luzonite Ga3AlAs4, Al-site Gd, ordered phase of the alloy, optimal growth conditions for incorporation, chemical potentials of -3.61 eV (Gd) and -1.25 eV (Al) relative to their elemental references
functional: r2SCAN with HSE06 band edges
remark: the guest's 4f shell is frozen; not checked against measurements
defect formation energy at the valence band maximum (q = +1): 2.79 eV
defect formation energy at the valence band maximum (q = 0): 2.45 eV
defect formation energy at the valence band maximum (q = -1): 4.84 eV
formation energy with the Fermi level at midgap: 2.45 eV

MgZn3Se4 in P-43m, no. 215, O interstitial, alloy with ordered site occupancies, growth conditions best suited to forming the defect, μ_O − μ_O(elemental) = -3.04 eV
functional: r2SCAN with HSE06 band edges
remark: a lower state may be missing; not checked against measurements
defect formation energy at the valence band maximum (q = +1): 2.51 eV
defect formation energy at the valence band maximum (q = 0): 2.69 eV
defect formation energy at the valence band maximum (q = -2): 6.22 eV
formation energy with the Fermi level at midgap: 2.69 eV